DFT results

crystal  case  functional  remark  infrared band strength per cell, summed over the two in-plane axes [km/mol]
SiO2(101) (α-cristobalite, 4.9 single silanols/nm²)  band of the Hf-O stretch of OH bonded to Hf (the highest in wavenumber of 3 such; one mode per cell) at the reacting site before the step Hf-O-H* + AlMe3 → Hf-O-AlMe2* + CH4 (earlier: HfCl4 binds at O-H and loses Cl as HCl, then H2O replaces the grafted group's Cl with OH, releasing HCl (three times)), 1.6 nm² cell  DFT (PBEsol)  not checked against measurements; less sure, as it couples to atoms that were held; rough, from few k-points  120